Nb3TaAs2P2 (space group Pmm2), (001) plane strained biaxially by -2.4% | r²SCAN | longest distance from P to its first shell of neighbours: 2.536 Å | strain normal to the (001) plane: 2.375 %
Sn2GeSiO8 (space group C2/m) | PET-MAD-S 1.6 (machine-learned potential) | shear modulus (Hill average): 126.4 GPa | Young's modulus (Hill average): 321.9 GPa | Poisson's ratio (Hill average): 0.273 | longitudinal speed of sound in a polycrystal: 8.030 km/s | transverse speed of sound in a polycrystal: 4.487 km/s | elastic Debye temperature: 684.1 K
titania (TiO2) (space group Fm-3m), cell parameters taken from HfO2 | PBE+U | calculated band gap: 1.36 eV [experiment: TiO2 (TiO2(B)): band gap 3.0 eV (n-type)]
Co3Pd (space group P-6m2) | rSCAN | net magnetic moment: 1.49 μB per atom
NbTa3O10 (space group Pm), (001) plane strained biaxially by +2% | GGA-PBEsol | longest distance from Ta to its first shell of neighbours: 2.169 Å | strain normal to the (001) plane: -1.655 %
ZnMgO2 (space group Cm) | PET-OMat-S (machine-learned potential) | volume: 12.3 Å³ per atom
RuHfBa2O6 (space group P4/mmm), (001) plane strained biaxially by -1.6% | LAK (remark: not the ground state) | density of states within about 0.2 eV of the Fermi level: 0.151 states/eV per atom | spin polarisation near the Fermi level: -88.62 % | largest spin moment on one atom: 1.405 μB
SnGeO4 (space group R-3m) | SCAN (remark: doubtful) | hole mass (harmonic mean over directions): 3.774 m_e
CuZnO2 (space group Ima2) | GGA-PBE | density of states within about 0.4 eV of the Fermi level: 0.686 states/eV per atom | spin polarisation near the Fermi level: -22.15 % | largest spin moment on one atom: 0.318 μB | energy relative to the P-4m2 order: -5.875 meV/atom
NiCo2Ir (space group P4/mmm), 12 GPa | GGA-PBEsol | density of states within about 0.2 eV of the Fermi level: 1.448 states/eV per atom | mean Fermi velocity: 2.687 10⁵ m/s | spin polarisation near the Fermi level: -33.36 % | largest spin moment on one atom: 1.536 μB
silicon carbide (SiC) (space group P63/mmc) | SCAN | density of states within about 0.2 eV of the Fermi level: 0.097 states/eV per atom
rubidium hexachlorostannate (Rb2SnCl6) (space group P4/mnc), cell parameters taken from K2SnCl6 | GGA-PBE | mean distance to the nearest neighbour: 2.713 Å | mean distance from the Rb site to its 8 nearest neighbours: 3.584 Å
zinc-blende SiGe | HSEsol | calculated smallest direct gap: 2.188 eV
Sr2VSnS6 (space group P-3m1), at 4.5 GPa | GGA-PBEsol | volume: 20.2 Å³ per atom
bismuth manganite (BiMnO3) (space group Pm-3m) | DFT-LDA | net magnetic moment: 0.75 μB per atom [experiment: BiMnO3 (monoclinic perovskite, C2/c): saturation moment per atom 0.72 μB]
Zn5SSe3Te (space group Imm2), (001) plane strained biaxially by +3% | DFT-LDA | mean electron effective mass: 0.09 electron masses